First-principles data

According to PBE0-D3(BJ)/SMD//B3LYP-D4 with no outer waters, the aqueous conversion of [La(C2H6O7P2)(H2O)6]⁺ (square antiprismatic, singlet, ligand bound by 2 phosphoryl O, protonated at alcohol O and phosphoryl O ×2) to [La(C2H6O7P2)(H2O)5]⁺ (dodecahedral, singlet, ligand bound by 1 alcohol OH and 2 phosphoryl O, protonated at coordinated alcohol O and phosphoryl O ×2) (balanced by liquid water; ligand, in any protonation state: 1-hydroxyethane-1,1-diphosphonate) (remark: not checked against measurements) has a standard ΔG at 25 °C of 7.6 kJ mol⁻¹. At the B2GP-PLYP-D3(BJ)//ωB97X-D3(BJ) level, the gas-phase dissociative electron attachment e⁻ + PF5 → PF4 + F⁻ (remark: not checked against measurements) shows a thermochemical onset at 0 K of 2.15 eV. At the RPBE//r2SCAN+rVV10 level, the reaction MoOF4 → MoOF3* + F* on clean Pt(111) surface (surface cell area 1.07 nm²) (remark: not checked against measurements; its electronic state is in doubt; the product is barely a minimum) shows a ΔE, separated reactants → adsorbed products of 1.51 eV. At the LAK level, L12 YIn3 (after r2SCAN structural relaxation) shows an areal ballistic conductance for transport normal to the (001) plane of 0.645 ×10¹⁵ S/m², an areal ballistic conductance for transport normal to the (110) plane of 0.644 ×10¹⁵ S/m² and an areal ballistic conductance for transport normal to the (111) plane of 0.631 ×10¹⁵ S/m². According to RPBE//r2SCAN+rVV10, the reaction N-H* + SiH3(NMe2) → N-SiH3* + HNMe2 (first ligand exchange) on β-Si3N4(0001) with NH2 at 6.0 × 10¹⁴ cm⁻² and NH at 6.0 × 10¹⁴ cm⁻² (cell area 1.50 nm²) (remark: not checked against measurements) has an E_ads before reaction (negative = bound) of 0.16 eV, a ΔE_rxn (separated reactants → separated products) of -0.10 eV, a reaction energy from isolated reactants to adsorbed products (before desorption) of 0.33 eV and a ΔE for desorption of the volatile product of -0.43 eV. At the r2SCAN+rVV10 level, the 180° DW on (10-10) in wurtzite-type Al0.750Yb0.250N (zigzag inversion domain boundary (IDB*), single random configuration of 216 sites) (remark: not checked against measurements) shows a domain-wall energy of 139 mJ/m² and a mean domain-wall motion barrier (rigid planar wall, one step) of 408 mJ/m². At the collision-limit rate theory on CCSD(T)//ωB97X-D3(BJ) level, the bimolecular gas-phase exchange TaF5 + TiCl4 → TaClF4 + TiCl3F (remark: not checked against measurements; no saddle was found, and the real rate may be far lower) shows an upper bound on log10 k_HPL at 100 °C (k in cm³/molecule/s) of -10.9, an upper bound on log10 k_HPL at 200 °C (k in cm³/molecule/s) of -10.4, an upper bound on log10 k_HPL at 300 °C (k in cm³/molecule/s) of -10.1 and an upper bound on log10 k_HPL at 400 °C (k in cm³/molecule/s) of -9.9. According to harmonic transition-state theory on r2SCAN+rVV10//rev-vdW-DF2, (CH3)3CNH* → (CH3)3CN* + H* on the Si-terminated tetragonal MoSi2(112) surface (remark: the same calculation in rev-vdW-DF2 missed its lab check on barriers) has a log10 k_fwd (s⁻¹) at 200 °C of -1.6, a log10 k_fwd (s⁻¹) at 300 °C of 0.8, a log10 k_fwd (s⁻¹) at 400 °C of 2.6 and a log10 k_b (s⁻¹ per site, unit coverages) at 300 °C of -1.1. According to HSE06 on r2SCAN geometries, an In atom (bonded to 6 O; 3.84 Å from the defect) at interstitial H (charge +1; as a hydroxyl; nearest metals Zn at 2.3 Å, In at 2.6 Å, In at 2.6 Å, Zn at 2.6 Å and In at 2.9 Å) in amorphous In-Zn mixed oxide with a molar In-to-Zn ratio of 2:1 (remark: such values missed their lab check, which had only other elements; a learned potential made the glass) has a ¹¹⁵In quadrupolar coupling constant C_Q of 133 MHz. According to rev-vdW-DF2, acac* + O* → CH3C(O)CHC(CH2)O* + OH* on the Ru(0001) surface (acac: acetylacetonate) (remark: not checked against measurements) has a surface reaction energy ΔE, each adsorbate in its own cell of 0.19 eV. According to transition-state theory on rev-vdW-DF2//r2SCAN+rVV10, the reaction Ru(tmm)(CO)3 → Ru(tmm)(CO)2* + CO (Ru(tmm)(CO)3 = tricarbonyl(trimethylenemethane)ruthenium) at a full inhibitor layer of butanethiol (bound by BuSH + OH* → C4H9S* + H2O; 3.0 per nm²), less one molecule per cell, on hydroxylated m-ZrO2(-111) slab carrying 4.5 bridging OH per nm² (A = 1.33 nm², P = 10 Pa) (remark: not checked against measurements; from a constrained structure, not a true saddle; the constraint may raise the top; with estimated vibrations) has a log10(k/s⁻¹) from the adsorbed state at 250 °C of -6.8. According to optB88-vdW//rev-vdW-DF2, CH3N* on γ-TiAl(110) with Al termination (remark: the same calculation in rev-vdW-DF2 missed its lab check) has a ΔE_f (vs. CH4(g), NH3(g), H2(g)) of -0.17 eV. At the ωB97M(2)//PBE0-D3(BJ) level, the gas-phase reaction B(nBu)Cl2 → BHCl2 + C4H8 (C4H8: 1-butene) (remark: not checked against measurements) shows a molar enthalpy of reaction, Δ_rH_m, at 298 K of 137.4 kJ mol⁻¹. At the LDA level, P42/nmc-phase Hf0.5Zr0.5O2 whose cation sites are 3.12% Ga and whose anion sites are 1.56% F (σ = 0, single SQS configuration, Zr16Hf15GaO63F) (remark: the same calculation in r2SCAN+rVV10 missed its lab check) shows a ΔE relative to the polar Pca2_1 phase of 27.0 meV per formula unit. At the scalar-relativistic r2SCAN level, an isolated pair of neutral Se and Sr atoms (lowest electronic state found, head-on collision, by centre-of-mass energy) (remark: not checked against measurements) shows a r_min(E = 1000 eV) of 0.620 Å and a r_min(E = 3000 eV) of 0.4376 Å. According to ωB97M-V//ωB97X-D3(BJ), F⁻ production by DEA to gas-phase VF3 with VF2 as the neutral fragment (remark: not checked against measurements) has a thermochemical onset at 0 K of 1.80 eV. At the HSE06 (partly with r2SCAN force constants) + T-matrix and Boltzmann transport level, Li at an interstitial site in indium gallium zinc oxide (ZnInGaO4) (R3m, rhombohedral) (ordered structure, charge state +1, phonon-carrier scattering neglected, defect concentration 1×10²⁰ cm⁻³, directionally averaged) (remark: the same calculation in r2SCAN missed its lab check on dopants that give free carriers; the defect's scattering is probably a little low; the real, disordered material conducts heat much less well; probably a little high, from the phonon mesh) shows a κ_L reduction at 300 K of 12 % and a defect-induced thermal resistivity at 300 K of 5.5 m K/kW. According to RPBE + transition-state theory with r2SCAN vibrations, the Ni vacancy on Al/Ni-terminated D513 Ni2Al3(11-20) (ideal truncation of the bulk crystal) (remark: the same calculation in r2SCAN missed its lab check on pure metals' adatoms; a lower path may exist; this ideal face wouldn't be stable in equilibrium) has a log10 of the single-defect diffusivity in the [001] direction in cm² s⁻¹ at 300 °C of -16.3, a log10 of the surface mass-transport diffusivity δD (cm³/s) at 100 °C along [001], stoichiometric crystal of -36.2, a log10 of the surface mass-transport diffusivity δD (cm³/s) at 300 °C along [001], stoichiometric crystal of -26.7 and a log10 of the surface mass-transport diffusivity δD (cm³/s) at 400 °C along [001], stoichiometric crystal of -24.0. At the transition-state theory on r2SCAN+rVV10 level, the reaction O-Ti(NMe2)3* + H2O → O-Ti(NMe2)2(OH)* + HNMe2 (co-reactant's ligand exchange; following O-H* + Ti(NMe2)4 → O-Ti(NMe2)3* + HNMe2; the grafted Ti is bonded to one O of the surface) on hydroxylated anatase TiO2(001) surface with a terminal OH density of 4.7 nm⁻² (1.28 nm² supercell) (remark: this method missed its lab check on barriers; a barrierless path may exist; a higher saddle may lie on the way; a lower path may exist) shows a log₁₀ of the first-order rate constant for reaction from the adsorbed state, in s⁻¹, at 300 °C of 6.7 and a log₁₀ of the first-order rate constant for reaction from the adsorbed state, in s⁻¹, at 400 °C of 7.6. According to rev-vdW-DF2, a 2-atom Mo cluster on bare bixbyite In2O3(111) (lowest-energy structure found, surface reactions included) (remark: the same calculation in r2SCAN+rVV10 missed its lab check; it reacts with the surface, and a lower structure may well be missing) has a −E_form per atom of the adsorbed cluster, relative to isolated adatoms (positive = stable) of -0.40 eV, an E_f/atom, referenced to the bulk metal of 0.88 eV and a binding energy per atom relative to free atoms (positive = bound) of 5.88 eV. At the HISS + transition-state theory with a kT/h prefactor level, V_O defect in the interface region of a-Al2O3 on a-InGaZnO4 (0.4 Å into the amorphous Al2O3 from interface 2, total charge +1, reaction: H in the O vacancy → the vacancy + H on a nearby anion) (remark: one path at one site in one model; not checked against measurements) shows a lg(k_f/s⁻¹), ZPE-corrected, at 125 °C of -6.6 and a lg(k_f/s⁻¹), ZPE-corrected, at 400 °C of 1.6. At the LAK on r2SCAN geometries level, a Ga atom (bonded to 4 O; 2.54 Å from the defect) at an O vacancy (charge +2; the missing O was bonded to 2 In and 1 Ga; nearest metals In at 2.2 Å, Ga at 2.5 Å, Zn at 3.2 Å, Zn at 3.3 Å and In at 3.3 Å) in amorphous In-Ga-Zn-O (In:Ga:Zn = 5:1:6) (remark: such values missed their lab check; a learned potential made the glass; includes a lasting rearrangement of the glass) shows a ⁷¹Ga quadrupolar coupling constant C_Q of 25.3 MHz. At the r2SCAN level, P at an interstitial site in periclase (magnesium oxide) (remark: the spin is unsure; a lower state may be missing; this charge state isn't settled) shows a P local moment for q = 0 (PAW sphere) of 0.30 μ_B. According to r2SCAN, Zn on La's site in hexagonal La2O3 (P-3m1) (net spin 1 μB at charge -2 and 0 μB at charge -3) (remark: one charge is never the lowest (negative U); such values missed their lab check) has an E(q = -2, R_eq of q = -3) − E(q = -2, R_eq of q = -2) of 1.44 eV, a Huang–Rhys factor on the q = -2 potential energy surface, starting from the q = -3 structure of 51, an effective phonon energy at charge -2, -2/-3 configuration coordinate of 25 meV, an E(q = -3, R_eq of q = -2) − E(q = -3, R_eq of q = -3) of 1.09 eV, a Huang–Rhys factor on the q = -3 potential energy surface, starting from the q = -2 structure of 47 and an effective phonon energy at charge -3, -2/-3 configuration coordinate of 19 meV. According to HSE06, the O adatom at the Se surface of suspended single-layer Janus 2H-MoSSe (remark: such sites, shapes and spins missed their lab check) has a height of oxygen above the surface atomic plane of the 2D layer (charge state -1) of 1.58 Å and a Bader charge of the O atom in charge state -1 of -1.02 e. According to LAK + Boltzmann transport, fcc Al(100) with a single C adatom per supercell (slab cell with in-plane area A = 128 Å^2) (remark: the same calculation in r2SCAN missed its lab check) has a surface diffuseness 1 − p (0 = fully specular) of 0.381, a surface-scattering contribution to the resistivity–thickness product per surface, thick-film limit of 4.41 μΩ cm nm, a non-specular (diffuse) scattering cross section per defect of 40.0 Å² and a ρt (defective) − ρt (clean), scaled to an areal defect density of 1 nm⁻² of 4.63 μΩ cm nm. At the r2SCAN level, oxygen vacancy (V_O) in amorphous gallium zinc oxide with Ga:Zn = 2:1 (sample #8, 168 atoms) (remark: a learned potential made the glass; not checked against measurements; corrected for the glass's own relaxation) shows a long-range diffusion barrier relative to the most stable site, q = +2 of 1.51 eV. According to RPA+rSE@PBEsol//r2SCAN+rVV10, HBr on freestanding 1L-MoS2 (coverage 0.72 × 10¹⁴ cm⁻², molecular state) (remark: not checked against measurements) has an electronic adsorption energy ΔE_ads, exothermic negative of -0.15 eV. At the harmonic transition-state theory on rev-vdW-DF2 level, CH3C(C)N* → CH3CC* + N* on Al/Ni-terminated NiAl(110) (remark: this method missed its lab check on barriers) shows a log10 k_fwd (s⁻¹) at 200 °C of 1.0, a log10 k_fwd (s⁻¹) at 300 °C of 3.3, a log10 k_fwd (s⁻¹) at 400 °C of 4.9 and a log10 k_b (s⁻¹ per site, unit coverages) at 300 °C of 2.4. At the HSE06-D3(BJ)//r2SCAN+rVV10 with a ωB97M-V cluster correction level, the reaction SiH2Cl* + H* → SiH2* + HCl(g) (elimination from an adsorbed fragment; the group's Cl leaves with the other site's H, and its Si atom bonds to that site) at two neighbouring top atoms (C-SiH2Cl and C-H) on otherwise H-passivated 4H-SiC (000-1) surface (cell area 0.98 nm²) (remark: not checked against measurements) shows a barrier height ΔE‡ of 3.00 eV and an activation barrier for the reverse reaction, starting from the adsorbed products of 0.36 eV. At the LAK on r2SCAN geometries level, a Zn atom (neighbours O at 2.01, 2.01, 2.02, 2.13 and 2.43 Å; nearest metal Ga at 3.01 Å; 2.42 Å from the defect) at interstitial H (charge +1; as a hydroxyl; nearest metals Zn at 2.4 Å, In at 2.6 Å, Ga at 2.6 Å, In at 2.7 Å and In at 2.8 Å) in amorphous In-Ga-Zn oxide (In:Ga:Zn = 10:1:1) (remark: such values missed their lab check; a learned potential made the glass) shows a nuclear quadrupole coupling constant C_Q of ⁶⁷Zn of 13.3 MHz and a quadrupolar asymmetry of 0.69. According to PBEsol, polar orthorhombic (Pca21) Hf0.5Zr0.5O2 with Ti on 6.25% of the cation sites (stress-free, one quasi-random Hf15Zr15Ti2O64 cell) has an ε_r^S (static, mean) of 26.6, a static dielectric constant along the long a axis at fixed strain of 23.2, a static relative permittivity ε_r along the b axis at constant strain of 29.6 and an ε_c at fixed strain (static, polar axis) of 27.2.